We ran PBEsol ΔSCF on r2SCAN+rVV10 geometries on a C atom (in C6H16NSi; bonded to H, N and 2 C; one of 2 alike) of reacted SiH3(NiPr2) (split into C6H16NSi (on O) and H (on Si)) on SiO2 (amorphous, dried, strained and exposed Si, free OH: 1.4/nm²) (coverage 0.69 per nm²) (remark: not checked against measurements; one small patch, and a learned potential made the glass; the surface is metastable, as it has a lower form; other products may be lower) and found that its core-level C 1s binding-energy shift (relative to C bonded to H, N and 2 C in gaseous SiH3(NiPr2)) is -0.16 eV.